First-principles data

crystal  space group  case  method  remark  result
trigonal Cd5 Hg1 Te6  P31m, No. 157  -  PBEsol  without LO-TO splitting  ω<sub>max</sub>(Γ) 153 cm⁻¹
CaFeRuGe2  I-4m2  -  PET-OMat-S (machine-learned potential)  -  B<sub>0</sub> 94 GPa
tetragonal copper nitroprusside (FeCuC<sub>5</sub>N<sub>6</sub>O)  -  ε<sub>biax</sub> = +2.4% in the (001) plane  SevenNet-l3i5+D3(BJ) (machine-learned potential)  doubtful: it relaxed to a cell whose proportions differ from the given one's by over 8%  atomic volume 19 Å^3/atom
orthorhombic In1 La1 N3 Sc1  Imm2, No. 44  -  PBE0  -  calculated band gap 1.7 eV
hexagonal Li1 Rh1  P-6m2, No. 187  -  r2SCAN+rVV10  -  mean density of states in a window of roughly ±0.2 eV centred on E<sub>F</sub> 0.806 states/eV per atom
cubic Rh7 Ti1  Fm-3m, No. 225  ε<sub>biax</sub> = +3% in the (001) plane  LDA  -  atomic volume 14 Å^3/atom
trigonal Mo1 Nb1 P4 Ta2  P3m1, No. 156  -  LDA  -  mean density of states in a window of roughly ±0.2 eV centred on E<sub>F</sub> 0.312 states/eV per atom
hexagonal Al2 Cu1 Pt1  P-6m2, No. 187  -  MACE-MPA-0 (machine-learned potential)  without LO-TO splitting  ω<sub>max</sub>(Γ) 325 cm⁻¹